1. Zn and Zr co-doped wurtzite Al₀.₇₅Sc₀.₂₅N (4.17% and 4.17% of cation sites, respectively), fully relaxed, single Al₃₂Sc₁₂Zr₂Zn₂N₄₈ SQS: r2SCAN+rVV10 mean Bader net atomic charge on zinc 1.07 e
2. layered hexagonal (held flat) ZnO with Na on 8.33% of the cation sites and Sc on 8.33% of the cation sites, stress-free, one quasi-random Zn40Na4Sc4O48 cell: r2SCAN+rVV10 mean Bader net atomic charge on zinc 1.30 e, mean Bader net atomic charge on sodium 0.85 e, mean Bader net atomic charge on scandium 2.05 e, mean Bader net atomic charge on oxygen -1.33 e
3. tin-doped, cation-deficient ZnO, hexagonal BN-like polymorph with planarity enforced, 2.08% dopant and 2.08% compensating vacancies on cation sites, fully relaxed, single Zn₄₆SnO₄₈ SQS: r2SCAN+rVV10 mean Bader net atomic charge on zinc 1.31 e, mean Bader net atomic charge on tin 2.47 e, mean Bader net atomic charge on oxygen -1.31 e